Computed values

Compound & Space group & Theory & Result \\
\hline
Au$_2$Sn$_2$Sb & Cc & r2SCAN+rVV10 & mean Bader charge (Au) -0.80 e; mean Bader charge (Sn) 0.63 e; mean Bader charge (Sb) 0.34 e \\
Ca$_2$MnScO$_6$ & P2$_1$/c & r2SCAN+U & mean Bader charge (Ca) 1.60 e; mean Bader charge (Mn) 2.05 e; mean Bader charge (Sc) 2.06 e; mean Bader charge (O) -1.22 e \\
Sr$_2$NiSbO$_6$ & I4/m & r2SCAN+U & mean Bader charge (Sr) 1.63 e; mean Bader charge (Ni) 1.52 e; mean Bader charge (Sb) 3.03 e; mean Bader charge (O) -1.30 e \\
C$_4$H$_{16}$As$_2$N$_2$O$_8$ & P2$_1$/c & r2SCAN+rVV10 & mean Bader charge (C) 0.28 e; mean Bader charge (H) 0.34 e; mean Bader charge (As) 2.80 e; mean Bader charge (O) -1.24 e; mean Bader charge (N) -1.14 e \\
ZrAl2Ge & I4/mmm & r2SCAN & mean Bader charge (Zr) 1.10 e; mean Bader charge (Al) 0.03 e; mean Bader charge (Ge) -1.17 e \\
Ca$_2$InAlS$_5$ & Cmc2$_1$ & r2SCAN & mean Bader charge (Ca) 1.56 e; mean Bader charge (In) 1.43 e; mean Bader charge (Al) 2.35 e; mean Bader charge (S) -1.38 e \\
Pb$_4$SnSe$_5$ & R$\bar{3}$m & r2SCAN+rVV10 & mean Bader charge (Pb) 0.94 e; mean Bader charge (Sn) 0.95 e; mean Bader charge (Se) -0.94 e \\
Mn$_3$Pd$_5$Sn$_2$ & R$\bar{3}$m & r2SCAN & mean Bader charge (Mn) 0.87 e; mean Bader charge (Pd) -0.73 e; mean Bader charge (Sn) 0.51 e \\
Sc$_4$InBiO & Cmcm & r2SCAN & mean Bader charge (Sc) 1.41 e; mean Bader charge (In) -2.17 e; mean Bader charge (Bi) -1.92 e; mean Bader charge (O) -1.55 e \\
Cu$_{10}$ZnFe$_4$Sn$_5$S$_{20}$ & I$\bar{4}$2m & r2SCAN & mean Bader charge (Cu) 0.55 e; mean Bader charge (Zn) 0.95 e; mean Bader charge (Fe) 1.05 e; mean Bader charge (Sn) 1.49 e; mean Bader charge (S) -0.90 e \\
CuMnSbO$_6$ & P4$_2$nm & r2SCAN+U & mean Bader charge (Cu) 1.53 e; mean Bader charge (Mn) 2.07 e; mean Bader charge (Sb) 3.10 e; mean Bader charge (O) -1.12 e \\
Ta$_2$NbSb & P4$_2$/mmc & r2SCAN & mean Bader charge (Ta) 0.32 e; mean Bader charge (Nb) 0.45 e; mean Bader charge (Sb) -1.09 e \\
NiCuSn$_4$ & P4/mmm & r2SCAN & mean Bader charge (Ni) -0.45 e; mean Bader charge (Cu) -0.32 e; mean Bader charge (Sn) 0.19 e \\
Ru$_2$GaSn & Fm$\bar{3}$m & r2SCAN & mean Bader charge (Ru) -0.64 e; mean Bader charge (Ga) 0.55 e; mean Bader charge (Sn) 0.73 e \\
Ba$_2$LaTaO$_6$ & P2$_1$/c & r2SCAN & mean Bader charge (Ba) 1.58 e; mean Bader charge (La) 2.10 e; mean Bader charge (Ta) 3.00 e; mean Bader charge (O) -1.38 e \\
Mg$_2$Rh$_5$CuSi$_2$ & P4/mbm & r2SCAN & mean Bader charge (Mg) 1.64 e; mean Bader charge (Rh) -1.09 e; mean Bader charge (Cu) 0.06 e; mean Bader charge (Si) 1.06 e \\
Dy$_5$Mo$_2$O$_{12}$ & C2 & r2SCAN+U & mean Bader charge (Dy) 2.21 e; mean Bader charge (Mo) 2.40 e; mean Bader charge (O) -1.32 e \\
Pt$_2$Cu$_3$Ga$_8$ & Cmmm & r2SCAN & mean Bader charge (Pt) -1.29 e; mean Bader charge (Cu) -0.27 e; mean Bader charge (Ga) 0.42 e \\
C$_{14}$H$_{15}$N$_3$O$_3$ & P$\bar{1}$ & r2SCAN+rVV10 & mean Bader charge (C) 0.26 e; mean Bader charge (H) 0.21 e; mean Bader charge (O) -1.24 e; mean Bader charge (N) -1.02 e \\
Ni$_5$Sn$_7$ & I4mm & r2SCAN & mean Bader charge (Ni) -0.37 e; mean Bader charge (Sn) 0.27 e \\
Cu$_3$(PO$_4$)$_2$ & P2$_1$/c & r2SCAN+U & mean Bader charge (Cu) 1.31 e; mean Bader charge (P) 3.88 e; mean Bader charge (O) -1.46 e \\
TiMo$_3$As$_4$ & Pm & r2SCAN & mean Bader charge (Ti) 1.40 e; mean Bader charge (Mo) 0.66 e; mean Bader charge (As) -0.85 e \\
VPd$_8$In$_2$ & C2/m & r2SCAN & mean Bader charge (V) 1.27 e; mean Bader charge (Pd) -0.35 e; mean Bader charge (In) 0.76 e \\
RbCdVBr6 & C2 & r2SCAN+U+rVV10 & mean Bader charge (Rb) 0.87 e; mean Bader charge (Cd) 1.09 e; mean Bader charge (V) 1.66 e; mean Bader charge (Br) -0.60 e \\